DFT results

formula  symmetry  case  functional  remark  total magnetic moment per cell [μB]  largest atomic spin magnetic moment [μB]
CoCNO2H5Cl2  C2/c, #15  neutral point defect V_Co, supercell of 48 atoms  rMGGAC  -  11  3.044
In3GaAl4P8  P3m1, #156  neutral point defect V_P (site 3 of 8), supercell of 48 atoms  GGA-PBEsol  doubtful: the moment doesn't fit the electron count, so bands are partly filled on this k-mesh  0.501  0.044
cubic perovskite barium stannate  -  point defect Nb_Ba, 1 out of 8  GGA-PBEsol  doubtful  1.296  0.586
BaZrO3 (barium zirconate)  R-3c, #167  point defect Ta_Zr, 1 out of 6  OFR2  doubtful  0.254  0.095